transition-state theory on r²SCAN+rVV10 (no better than guessing on published processes) gives the initial uptake of tricarbonyl(trimethylenemethane)ruthenium after the inhibitor (tert-butyl)(dimethylamino)dimethylsilane (100 Pa; a full layer wherever it stays) on TiN(100) (bare) versus OH-terminated a-SiO₂ at 4.1 per nm² (precursor pressure at the surface 10 Pa) (remark: this method missed its lab check on sticking probabilities; first steps on ideal surfaces, not a film's selectivity; one patch of a glass that a learned potential made; the limits are for a further step that takes 1 s or no time; the reference surface relaxed to a lower form; the slab has a lower form; this approach missed its lab check on selectivity; uptake on SiO2 is rough) a lower limit of log10 of the uptake rate on TiN(100) over that on SiO2 (150 °C) of 18.3, a lower limit of log10 of the uptake rate on TiN(100) over that on SiO2 (250 °C) of 12.7, a upper limit of log10 of the uptake rate on TiN(100) over that on SiO2 (150 °C) of 21.8 and a upper limit of log10 of the uptake rate on TiN(100) over that on SiO2 (250 °C) of 21.3.